Simulation summary

With r2SCAN+rVV10, we obtain for LiBTe₂ (I4̄2d) a net magnetic moment of 0.0 μB per atom.
Calculations on Cu₇Cd₆ (I4̄3m) with r²SCAN yield a net magnetic moment of 0.0 μB per atom.
With r2SCAN+rVV10, we obtain for Po2Te3 (C2/m) a net magnetic moment of 0.0 μB per atom.
With r²SCAN, we obtain for AcMgCdAl₂ (I4̄m2) a net magnetic moment of 0.0 μB per atom.